bare cubic TaN(100), recoil ejection of N from the surface, 50° off-normal (outward) kick at a random open azimuth to the topmost N with 5 N-Ta bonds to the surface, 11.22 eV, one trajectory, 0.77 nm² cell, 0 K; r²SCAN molecular dynamics; restoring force on the nitrogen atom at t = 74.46 fs: 0.25 eV/Å